Task: estimate the GFN1-xTB (tight binding) result for ordered Ge0.5Si2.5N4 (space group Pm) (+3% (010) biaxial strain, out-of-plane dimension fixed).
Answer: computed band gap 2.99 eV

Task: estimate the PBEsol result for NbMo2ReS8 (space group P-6m2).
Answer: magnetic moment 0.00 μB/atom

Q: What does PBE give for TiTaAlC (space group P-6m2) (remark: doubtful: it includes the strain energy of another functional's geometry)?
A: The formation energy is -0.71 eV/atom.

Task: estimate the MACE-MPA-0 (machine-learned potential) result for ordered Mg0.25Cd0.25Zn0.5O (space group Cm).
Answer: volume 13.4 Å³/atom

Q: What does r2SCAN give for IrPt (space group R-3m) (-1.5% (10-10) biaxial strain) (remark: without LO-TO splitting)?
A: The highest zone-center phonon is 212 cm-1.

Task: estimate the vdW-DF-C09 result for Li7Pb2 (space group Cmmm).
Answer: density of states within about 0.4 eV of the Fermi level 0.193 states/eV per atom

Task: estimate the HSE06@PBE result for GaBNAs (space group P-6m2) (at 1 GPa).
Answer: computed band gap 1.06 eV

Task: estimate the PET-OMat-S (machine-learned potential) result for In2Cu (space group Fm-3m) (+0.8% strain applied along the [001] axis).
Answer: lowest optical phonon at the zone centre (negative if imaginary) 107.4 cm⁻¹